Calculated properties

SiCl2N(CH3)2 adsorbed on the Co/Si-terminated CoSi(100) surface
functional: rev-vdW-DF2
net Bader charge on the adsorbate: -0.33 e
work function change on adsorption (one adsorbate per 1.17 nm²): -0.24 eV
highest harmonic wavenumber of the adsorbate: 3051 cm-1

CHC(C)O on the (110) surface of molybdenum
functional: rev-vdW-DF2
net Bader charge on the adsorbate: -2.08 e
work function change on adsorption (one adsorbate per 1.12 nm²): -0.02 eV
highest harmonic wavenumber of the adsorbate: 2955 cm-1

N2O adsorbed on fluorinated bixbyite In2O3(111), with 10.1 F per nm², coverage 0.56 per nm², intact
functional: r²SCAN+rVV10
remark: one of several forms of this termination
net Bader charge on the adsorbate: 0.03 e
vacuum level shift on adsorption: -0.19 eV

H2Se on unpassivated CoSi2(111), Si-Co-Si trilayer-terminated, intact molecule, surface coverage 0.91 nm^-2
functional: r²SCAN+rVV10
remark: at best metastable, as a reacted form is lower in r2SCAN+rVV10
net Bader charge on the adsorbate: 0.15 e
work function change on adsorption: -0.65 eV